Simulation summary

compound	symmetry	functional	lowest zone-center optical phonon frequency (negative if imaginary) [cm⁻¹]
In$_{2}$CO	P-6m2	MACE-MPA-0 (machine-learned potential)	-84.81